Relaxed structures from a DFT study of Sn substituting for Al at the (112)[1-10] symmetric tilt grain boundary in θ-CuAl2

They can include metastable forms and reference structures, such as a clean host or a free molecule. Learned potentials proposed many of the starting structures, and made any amorphous part.

A periodic cell (Al91Cu46Sn), relaxed in r2SCAN with the first 26 atoms held:
138
Lattice="8.4873 4.8752 0 0 9.7504 0 0 0 24.1337" pbc="T T T"
Cu 2.206 10.492 0.028
Al 5.259 6.214 0.235
Cu 5.397 8.657 0.212
Al 5.373 11.349 0.301
Al 1.018 3.475 0.866
Al 1.043 8.431 1.056
Cu 7.33 7.245 1.544
Cu 3.241 7.186 1.645
Cu 7.439 12.091 1.563
Cu 3.236 2.311 1.651
Al 3.938 4.649 1.85
Al 6.684 4.675 1.794
Al 3.839 9.618 1.832
Al 6.823 9.653 1.849
Cu 1.075 7.252 22.241
Cu 5.279 7.357 22.188
Al 4.603 9.841 22.171
Cu 5.276 12.266 22.185
Cu 1.073 2.346 22.286
Al 7.438 8.477 22.813
Al 7.352 13.242 23.09
Al 3.236 3.047 23.456
Al 3.141 7.976 23.458
Al 8.261 5.855 23.911
Al 8.46 10.733 23.936
Cu 2.489 5.522 24.067
Al 1.086 1.107 2.4
Al 1.129 5.882 2.388
Al 5.322 7.299 3.077
Al 5.344 12.132 3.069
Cu 7.452 6.042 3.732
Al 2.423 3.539 3.818
Cu 3.229 6.006 3.805
Al 2.435 8.41 3.817
Al 8.256 8.431 3.77
Cu 3.219 10.902 3.825
Cu 7.488 10.936 3.785
Al 8.254 13.329 3.76
Al 5.348 4.734 4.455
Al 5.348 9.62 4.451
Al 1.091 1.229 5.203
Al 1.116 6.102 5.207
Cu 7.47 4.838 5.829
Al 6.704 7.286 5.819
Cu 7.469 9.727 5.842
Al 3.999 2.384 5.893
Cu 3.23 4.811 5.892
Al 3.99 7.259 5.871
Cu 3.225 9.701 5.885
Al 6.702 12.166 5.862
Al 1.109 3.578 6.502
Al 1.098 8.444 6.493
Al 5.364 4.893 7.288
Al 5.345 9.823 7.282
Al 8.282 6.136 7.848
Al 2.447 6.087 7.945
Cu 7.477 8.529 7.898
Al 8.272 11.02 7.908
Cu 3.243 3.625 7.992
Cu 3.237 8.492 7.962
Al 2.454 10.956 7.969
Cu 7.464 13.401 7.953
Al 5.361 7.253 8.474
Al 5.356 12.138 8.641
Al 1.125 8.61 9.249
Al 1.076 3.675 9.287
Al 6.728 9.867 9.815
Al 7.198 4.933 10.002
Al 3.934 9.709 10.003
Cu 3.192 2.343 10.128
Al 3.514 4.788 10.136
Cu 3.154 7.298 10.113
Cu 7.482 7.396 10.052
Cu 7.43 12.228 10.24
Al 1.033 6.078 10.723
Al 1.116 1.396 11.081
Sn 5.417 6.464 11.349
Al 5.239 11.594 11.399
Al 0.379 8.703 11.855
Al 8.439 8.732 11.872
Cu 5.92 9.15 11.994
Cu 6.469 4.004 12.211
Al 3.209 8.433 12.32
Al 3.087 3.239 12.406
Cu 3.02 5.976 12.352
Al 7.484 11.142 12.883
Al 7.449 6.065 13.433
Cu 1.013 2.507 13.63
Cu 1.175 7.351 13.677
Cu 5.22 12.293 13.741
Cu 5.254 7.421 13.751
Al 1.578 4.933 13.911
Al 1.813 9.945 13.922
Al 4.589 4.964 13.972
Al 4.533 9.959 13.951
Al 7.341 8.756 14.472
Al 7.408 13.364 14.559
Al 3.118 2.48 15.178
Al 3.178 7.304 15.192
Al 0.243 1.282 15.914
Cu 0.983 3.678 15.885
Cu 5.258 3.694 15.943
Al 0.235 6.174 15.892
Al 6.037 6.195 15.934
Cu 1.047 8.557 15.851
Cu 5.259 8.608 15.908
Al 6.056 11.068 15.924
Al 3.128 4.987 16.56
Al 3.14 9.871 16.559
Al 7.368 8.519 17.313
Al 7.389 13.384 17.334
Cu 1.017 9.761 17.943
Al 1.789 2.457 17.963
Cu 1.017 4.893 17.957
Cu 5.254 4.919 17.994
Al 1.783 7.327 17.959
Al 4.486 7.366 17.985
Cu 5.258 9.805 18.001
Al 4.48 12.232 17.998
Al 7.385 6.174 18.61
Al 7.388 11.04 18.616
Al 3.137 4.844 19.39
Al 3.134 9.719 19.378
Cu 1.005 1.223 20.028
Al 0.204 3.601 20.01
Cu 1.003 6.102 20.029
Al 0.219 8.486 20.021
Al 6.041 3.675 20.069
Cu 5.262 6.142 20.063
Al 6.033 8.556 20.076
Cu 5.264 11.005 20.083
Al 3.129 2.494 20.7
Al 3.132 7.381 20.693
Al 7.382 5.938 21.387
Al 7.395 10.925 21.413
Al 1.727 4.743 21.919
Al 1.757 9.653 21.932
Al 4.543 4.926 22.086

A slab (Al91Cu46Sn), relaxed in r2SCAN with the first 26 atoms held:
138
Lattice="8.4873 4.8752 0 0 9.7504 0 0 0 36.73" pbc="T T F"
Al 4.653 9.861 16.33
Cu 5.326 12.283 16.344
Cu 1.134 2.365 16.442
Cu 1.128 7.278 16.404
Cu 5.34 7.372 16.353
Al 7.498 8.501 16.944
Al 7.402 13.268 17.236
Al 3.289 3.054 17.622
Al 3.202 7.982 17.62
Al 0.022 5.878 18.091
Al 8.321 5.877 18.073
Cu 2.542 5.522 18.235
Cu 2.274 10.495 18.33
Al 5.314 6.227 18.544
Cu 5.461 8.673 18.502
Al 5.428 11.358 18.605
Al 1.071 3.484 19.176
Al 1.094 8.432 19.334
Cu 7.394 7.242 19.864
Cu 7.496 12.094 19.878
Cu 3.29 2.313 19.969
Cu 3.291 7.186 19.957
Al 6.75 4.679 20.083
Al 3.899 9.619 20.14
Al 6.899 9.654 20.135
Al 3.986 4.658 20.159
Al 3.207 8.318 6.54
Al 3.201 3.482 6.976
Cu 3.2 6.045 7.179
Al 7.556 6.232 7.542
Al 7.325 11.104 7.538
Al 1.129 4.965 7.658
Al 5.26 4.971 7.692
Cu 1.134 7.438 7.79
Cu 5.271 7.445 7.805
Cu 1.137 2.541 7.918
Cu 5.265 12.296 7.93
Al 1.753 9.948 7.954
Al 4.64 9.951 7.977
Al 7.392 8.65 8.603
Al 7.491 13.521 8.595
Al 3.205 7.399 9.347
Al 3.205 2.402 9.47
Cu 1.095 3.791 10.003
Cu 5.313 3.797 10.025
Al 0.335 6.223 10.021
Al 6.065 6.24 10.045
Cu 1.069 8.618 10.007
Cu 5.327 8.628 10.04
Al 0.317 1.349 10.062
Al 6.085 11.111 10.08
Al 3.203 5.06 10.678
Al 3.196 9.835 10.71
Al 7.442 8.582 11.435
Al 7.439 13.454 11.435
Al 1.839 2.516 12.096
Cu 1.077 4.95 12.101
Cu 5.317 4.964 12.13
Al 1.844 7.391 12.085
Al 4.542 7.407 12.113
Cu 1.065 9.823 12.104
Cu 5.324 9.843 12.146
Al 4.559 12.286 12.12
Al 7.441 6.229 12.746
Al 7.442 11.1 12.753
Al 3.197 4.882 13.524
Al 3.192 9.728 13.517
Al 0.258 3.647 14.148
Cu 1.067 1.269 14.181
Al 6.098 3.706 14.208
Cu 1.062 6.146 14.174
Cu 5.325 6.173 14.214
Al 0.273 8.528 14.163
Al 6.088 8.588 14.227
Cu 5.316 11.038 14.231
Al 3.189 2.526 14.85
Al 3.194 7.409 14.864
Al 7.442 5.95 15.543
Al 7.454 10.95 15.558
Al 1.782 4.774 16.069
Al 1.819 9.681 16.083
Al 4.601 4.946 16.24
Al 1.144 1.105 20.705
Al 1.18 5.89 20.697
Al 5.378 7.3 21.39
Al 5.403 12.118 21.379
Cu 7.508 6.042 22.044
Al 2.465 3.537 22.117
Cu 3.279 6.021 22.125
Al 2.494 8.419 22.139
Al 8.295 8.426 22.094
Cu 7.543 10.921 22.109
Al 8.313 13.323 22.067
Cu 3.273 10.897 22.155
Al 5.396 4.733 22.724
Al 5.399 9.604 22.792
Al 1.146 1.2 23.532
Al 1.151 6.104 23.548
Cu 7.524 4.829 24.121
Al 4.027 2.385 24.232
Cu 3.248 4.814 24.184
Al 4.018 7.264 24.237
Al 6.744 7.26 24.184
Cu 3.284 9.685 24.228
Cu 7.513 9.694 24.186
Al 6.74 12.135 24.154
Al 1.129 3.557 24.804
Al 1.175 8.449 24.864
Al 5.373 4.883 25.484
Al 5.393 9.781 25.645
Al 8.354 6.096 26.214
Cu 7.548 13.324 26.18
Cu 3.259 3.621 26.289
Al 2.481 6.075 26.292
Cu 7.459 8.483 26.297
Al 8.241 10.939 26.287
Al 2.573 10.954 26.337
Cu 3.267 8.504 26.36
Al 5.351 7.231 26.945
Al 5.357 12.161 26.949
Al 1.119 3.53 27.504
Al 1.047 8.529 27.71
Al 6.548 4.924 27.86
Al 3.535 4.795 28.495
Cu 3.298 7.22 28.523
Cu 7.385 7.205 28.546
Al 7.303 9.673 28.546
Cu 7.416 12.23 28.537
Cu 3.232 2.381 28.629
Al 3.3 9.659 28.657
Al 1.119 6.115 28.831
Al 0.992 1.129 29.027
Cu 5.32 8.543 29.33
Cu 5.389 3.683 29.61
Al 5.334 11.055 29.582
Al 5.352 6.197 29.884
Sn 1.145 3.673 30.327
Al 7.609 4.565 30.278

A slab (Al91Cu46Sn), relaxed in r2SCAN with the first 26 atoms held:
138
Lattice="8.4873 4.8752 0 0 9.7504 0 0 0 36.73" pbc="T T F"
Al 4.653 9.861 16.33
Cu 5.326 12.283 16.344
Cu 1.134 2.365 16.442
Cu 1.128 7.278 16.404
Cu 5.34 7.372 16.353
Al 7.498 8.501 16.944
Al 7.402 13.268 17.236
Al 3.289 3.054 17.622
Al 3.202 7.982 17.62
Al 0.022 5.878 18.091
Al 8.321 5.877 18.073
Cu 2.542 5.522 18.235
Cu 2.274 10.495 18.33
Al 5.314 6.227 18.544
Cu 5.461 8.673 18.502
Al 5.428 11.358 18.605
Al 1.071 3.484 19.176
Al 1.094 8.432 19.334
Cu 7.394 7.242 19.864
Cu 7.496 12.094 19.878
Cu 3.29 2.313 19.969
Cu 3.291 7.186 19.957
Al 6.75 4.679 20.083
Al 3.899 9.619 20.14
Al 6.899 9.654 20.135
Al 3.986 4.658 20.159
Sn 3.208 8.426 6.163
Al 3.199 3.494 6.991
Cu 3.197 6.066 7.233
Al 7.559 6.228 7.542
Al 7.316 11.099 7.536
Al 1.117 4.957 7.651
Al 5.266 4.963 7.686
Cu 1.109 7.422 7.825
Cu 5.29 7.429 7.842
Cu 1.141 2.531 7.925
Cu 5.258 12.287 7.938
Al 1.735 9.922 7.978
Al 4.652 9.928 8.001
Al 7.39 8.646 8.615
Al 7.49 13.516 8.605
Al 3.2 7.457 9.314
Al 3.203 2.401 9.472
Cu 1.095 3.787 10.005
Cu 5.31 3.793 10.026
Al 0.341 6.225 10.023
Al 6.057 6.241 10.048
Cu 1.06 8.621 10.034
Al 0.309 1.35 10.074
Cu 5.33 8.632 10.064
Al 6.091 11.111 10.092
Al 3.2 5.083 10.646
Al 3.193 9.834 10.716
Al 7.443 8.58 11.444
Al 7.435 13.454 11.443
Al 1.84 2.516 12.098
Cu 1.084 4.952 12.093
Cu 5.308 4.967 12.122
Al 1.838 7.392 12.102
Al 4.544 7.407 12.129
Cu 1.064 9.825 12.118
Al 4.557 12.287 12.121
Cu 5.321 9.844 12.158
Al 7.438 6.229 12.752
Al 7.442 11.102 12.757
Al 3.195 4.875 13.524
Al 3.191 9.738 13.53
Cu 1.066 1.272 14.184
Al 0.259 3.649 14.152
Al 6.095 3.709 14.213
Cu 1.059 6.144 14.173
Cu 5.323 6.171 14.21
Al 0.267 8.527 14.172
Al 6.09 8.587 14.233
Cu 5.315 11.041 14.231
Al 3.188 2.532 14.857
Al 3.193 7.406 14.857
Al 7.439 5.956 15.544
Al 7.452 10.954 15.56
Al 1.783 4.774 16.07
Al 1.815 9.681 16.089
Al 4.597 4.948 16.24
Al 1.145 1.106 20.708
Al 1.187 5.894 20.693
Al 5.377 7.29 21.395
Al 5.403 12.126 21.387
Cu 7.51 6.039 22.04
Al 2.465 3.541 22.136
Cu 3.276 6.016 22.137
Al 2.489 8.416 22.136
Al 8.303 8.425 22.087
Cu 7.552 10.931 22.089
Al 8.314 13.328 22.069
Cu 3.271 10.902 22.159
Al 5.396 4.735 22.74
Al 5.397 9.607 22.74
Al 1.137 1.232 23.54
Al 1.155 6.108 23.55
Cu 7.526 4.836 24.131
Al 6.741 7.263 24.149
Cu 7.527 9.707 24.148
Al 6.743 12.142 24.15
Cu 3.245 4.812 24.216
Cu 3.245 9.691 24.222
Al 4.004 2.395 24.256
Al 4.003 7.268 24.251
Al 1.146 3.571 24.907
Al 1.148 8.45 24.905
Al 5.361 4.921 25.486
Al 5.361 9.796 25.487
Al 8.35 6.107 26.234
Cu 7.502 8.462 26.218
Al 8.348 10.983 26.241
Cu 7.505 13.342 26.209
Cu 3.23 3.639 26.36
Al 2.529 6.095 26.35
Cu 3.234 8.515 26.359
Al 2.533 10.969 26.355
Al 5.31 7.295 26.991
Al 5.311 12.174 26.989
Al 1.041 3.646 27.78
Al 6.478 5.005 27.846
Al 1.042 8.52 27.777
Al 6.472 9.88 27.85
Cu 7.358 7.357 28.541
Cu 7.358 12.232 28.537
Cu 3.261 2.389 28.594
Al 3.433 4.83 28.611
Cu 3.258 7.265 28.592
Al 3.432 9.703 28.617
Al 1.008 1.22 28.951
Al 1.006 6.096 28.953
Cu 5.365 3.727 29.605
Cu 5.364 8.603 29.611
Al 5.339 6.232 29.93
Al 5.34 11.107 29.938
Al 7.64 4.591 30.188
Al 7.637 9.474 30.195

A slab (Al91Cu46Sn), relaxed in r2SCAN with the first 26 atoms held:
138
Lattice="8.4873 4.8752 0 0 9.7504 0 0 0 36.73" pbc="T T F"
Al 4.653 9.861 16.33
Cu 5.326 12.283 16.344
Cu 1.134 2.365 16.442
Cu 1.128 7.278 16.404
Cu 5.34 7.372 16.353
Al 7.498 8.501 16.944
Al 7.402 13.268 17.236
Al 3.289 3.054 17.622
Al 3.202 7.982 17.62
Al 0.022 5.878 18.091
Al 8.321 5.877 18.073
Cu 2.542 5.522 18.235
Cu 2.274 10.495 18.33
Al 5.314 6.227 18.544
Cu 5.461 8.673 18.502
Al 5.428 11.358 18.605
Al 1.071 3.484 19.176
Al 1.094 8.432 19.334
Cu 7.394 7.242 19.864
Cu 7.496 12.094 19.878
Cu 3.29 2.313 19.969
Cu 3.291 7.186 19.957
Al 6.75 4.679 20.083
Al 3.899 9.619 20.14
Al 6.899 9.654 20.135
Al 3.986 4.658 20.159
Al 3.204 8.317 6.54
Al 3.199 3.483 6.975
Cu 3.197 6.044 7.178
Al 7.554 6.232 7.542
Al 7.322 11.103 7.539
Al 1.128 4.964 7.66
Al 5.258 4.97 7.69
Cu 1.132 7.437 7.791
Cu 5.269 7.445 7.805
Cu 1.136 2.54 7.92
Cu 5.263 12.295 7.931
Al 1.75 9.947 7.954
Al 4.639 9.95 7.976
Al 7.39 8.649 8.604
Al 7.49 13.52 8.594
Al 3.203 7.396 9.347
Al 3.203 2.402 9.47
Cu 1.093 3.791 10.005
Cu 5.311 3.797 10.023
Al 0.333 6.223 10.022
Al 6.064 6.239 10.045
Cu 1.067 8.617 10.008
Cu 5.325 8.627 10.041
Al 0.315 1.349 10.062
Al 6.083 11.111 10.081
Al 3.2 5.059 10.68
Al 3.194 9.834 10.709
Al 7.44 8.58 11.437
Al 7.437 13.454 11.434
Al 1.839 2.515 12.096
Cu 1.075 4.948 12.102
Cu 5.316 4.963 12.129
Al 1.841 7.39 12.087
Al 4.541 7.405 12.113
Cu 1.064 9.822 12.104
Cu 5.321 9.843 12.147
Al 4.558 12.286 12.12
Al 7.439 6.228 12.747
Al 7.44 11.101 12.753
Al 3.196 4.884 13.523
Al 3.191 9.728 13.518
Cu 1.066 1.269 14.18
Al 0.257 3.646 14.15
Al 6.098 3.706 14.209
Cu 1.06 6.146 14.176
Cu 5.324 6.173 14.212
Al 0.271 8.528 14.163
Al 6.086 8.587 14.226
Cu 5.315 11.038 14.231
Al 3.188 2.527 14.852
Al 3.193 7.407 14.862
Al 7.442 5.95 15.543
Al 7.452 10.95 15.559
Al 1.781 4.774 16.07
Al 1.818 9.682 16.083
Al 4.601 4.947 16.241
Al 1.143 1.104 20.705
Al 1.185 5.897 20.694
Al 5.376 7.294 21.397
Al 5.401 12.126 21.382
Cu 7.51 6.041 22.043
Al 2.471 3.539 22.14
Cu 3.278 6.014 22.134
Al 2.489 8.415 22.134
Al 8.305 8.428 22.088
Cu 7.549 10.93 22.098
Al 8.314 13.326 22.069
Cu 3.272 10.9 22.152
Al 5.398 4.733 22.738
Al 5.399 9.612 22.763
Al 1.143 1.227 23.533
Al 1.162 6.109 23.546
Cu 7.53 4.836 24.126
Al 4.006 2.391 24.249
Cu 3.258 4.811 24.219
Al 4.009 7.27 24.241
Al 6.745 7.263 24.157
Cu 3.261 9.693 24.217
Cu 7.53 9.704 24.155
Al 6.738 12.139 24.166
Al 1.16 3.562 24.894
Al 1.158 8.458 24.902
Al 5.373 4.927 25.49
Al 5.385 9.784 25.553
Al 8.364 6.097 26.24
Cu 7.515 8.452 26.221
Al 8.351 10.995 26.202
Cu 7.514 13.356 26.21
Al 2.543 6.097 26.336
Cu 3.247 8.512 26.346
Al 2.559 10.969 26.342
Cu 3.259 3.635 26.363
Al 5.328 7.315 27.006
Al 5.35 12.127 27.011
Al 1.057 3.607 27.755
Al 1.048 8.533 27.772
Al 6.467 5.002 27.852
Al 6.719 9.852 27.983
Cu 3.275 2.387 28.592
Al 3.407 4.827 28.619
Cu 3.252 7.26 28.574
Cu 7.368 7.315 28.558
Al 3.42 9.702 28.583
Cu 7.365 12.29 28.573
Al 0.97 6.069 28.855
Al 1.028 1.218 28.975
Cu 5.349 3.737 29.616
Cu 5.324 8.586 29.556
Al 5.309 6.231 29.937
Al 5.313 11.108 29.881
Al 7.609 4.666 30.209
Sn 7.65 9.418 30.623

A slab (Al91Cu46Sn), relaxed in r2SCAN with the first 26 atoms held:
138
Lattice="8.4873 4.8752 0 0 9.7504 0 0 0 36.73" pbc="T T F"
Al 4.653 9.861 16.33
Cu 5.326 12.283 16.344
Cu 1.134 2.365 16.442
Cu 1.128 7.278 16.404
Cu 5.34 7.372 16.353
Al 7.498 8.501 16.944
Al 7.402 13.268 17.236
Al 3.289 3.054 17.622
Al 3.202 7.982 17.62
Al 0.022 5.878 18.091
Al 8.321 5.877 18.073
Cu 2.542 5.522 18.235
Cu 2.274 10.495 18.33
Al 5.314 6.227 18.544
Cu 5.461 8.673 18.502
Al 5.428 11.358 18.605
Al 1.071 3.484 19.176
Al 1.094 8.432 19.334
Cu 7.394 7.242 19.864
Cu 7.496 12.094 19.878
Cu 3.29 2.313 19.969
Cu 3.291 7.186 19.957
Al 6.75 4.679 20.083
Al 3.899 9.619 20.14
Al 6.899 9.654 20.135
Al 3.986 4.658 20.159
Al 3.205 8.313 6.543
Al 3.201 3.479 6.977
Cu 3.199 6.04 7.177
Al 7.556 6.229 7.544
Al 7.325 11.1 7.54
Al 1.13 4.961 7.663
Al 5.259 4.967 7.693
Cu 1.134 7.433 7.794
Cu 5.271 7.441 7.806
Cu 1.138 2.537 7.922
Cu 5.265 12.292 7.931
Al 1.75 9.944 7.955
Al 4.641 9.947 7.977
Al 7.391 8.646 8.604
Al 7.492 13.517 8.596
Al 3.205 7.39 9.349
Al 3.205 2.399 9.472
Cu 1.094 3.787 10.007
Cu 5.312 3.793 10.025
Al 0.333 6.22 10.024
Al 6.065 6.236 10.046
Cu 1.069 8.614 10.01
Cu 5.326 8.624 10.041
Al 0.316 1.345 10.064
Al 6.084 11.107 10.081
Al 3.202 5.055 10.683
Al 3.196 9.831 10.71
Al 7.441 8.578 11.437
Al 7.439 13.452 11.435
Al 1.839 2.513 12.098
Cu 1.075 4.946 12.104
Cu 5.318 4.96 12.132
Al 1.842 7.388 12.089
Al 4.542 7.402 12.114
Cu 1.067 9.82 12.106
Cu 5.323 9.839 12.147
Al 4.559 12.283 12.121
Al 7.441 6.226 12.747
Al 7.441 11.098 12.753
Al 3.196 4.883 13.524
Al 3.192 9.726 13.52
Cu 1.066 1.268 14.182
Al 0.257 3.645 14.152
Al 6.098 3.705 14.211
Cu 1.059 6.144 14.176
Cu 5.325 6.172 14.214
Al 0.272 8.527 14.165
Al 6.088 8.586 14.227
Cu 5.316 11.036 14.23
Al 3.189 2.526 14.85
Al 3.193 7.405 14.863
Al 7.442 5.952 15.544
Al 7.452 10.953 15.56
Al 1.78 4.774 16.072
Al 1.815 9.68 16.085
Al 4.597 4.947 16.242
Al 1.147 1.109 20.709
Al 1.183 5.896 20.694
Al 5.377 7.297 21.4
Al 5.403 12.12 21.385
Cu 7.513 6.039 22.034
Al 2.47 3.539 22.134
Cu 3.274 6.011 22.13
Al 2.494 8.416 22.145
Al 8.302 8.427 22.086
Cu 7.546 10.927 22.099
Al 8.313 13.323 22.066
Cu 3.275 10.899 22.16
Al 5.392 4.737 22.721
Al 5.398 9.61 22.787
Al 1.142 1.225 23.544
Al 1.157 6.113 23.541
Cu 7.519 4.84 24.12
Al 6.74 7.266 24.143
Cu 3.231 4.813 24.223
Al 4.006 7.27 24.243
Cu 3.269 9.697 24.236
Cu 7.529 9.701 24.166
Al 6.735 12.144 24.152
Al 4.011 2.392 24.266
Al 1.148 3.557 24.89
Al 1.161 8.467 24.887
Al 5.346 4.942 25.442
Al 5.384 9.8 25.598
Al 8.351 6.083 26.217
Cu 7.508 8.451 26.231
Al 8.358 11.015 26.193
Cu 7.526 13.365 26.194
Cu 3.247 3.633 26.374
Al 2.536 6.093 26.358
Cu 3.229 8.509 26.365
Al 2.546 10.97 26.358
Al 5.309 7.333 27.046
Al 5.335 12.123 27.058
Al 1.083 3.478 27.734
Al 6.358 4.979 27.781
Al 1.085 8.599 27.806
Al 6.752 9.879 28.005
Cu 7.408 7.173 28.444
Al 3.675 9.716 28.526
Cu 7.42 12.334 28.509
Cu 3.331 2.383 28.639
Al 3.489 4.831 28.618
Cu 3.248 7.279 28.615
Al 0.97 6.028 28.849
Cu 5.431 3.732 29.663
Cu 5.537 8.62 29.666
Al 5.383 6.248 29.947
Al 7.732 4.681 29.978
Al 5.469 11.103 29.978
Sn 1.188 1.72 30.07
Al 8.022 8.909 30.232
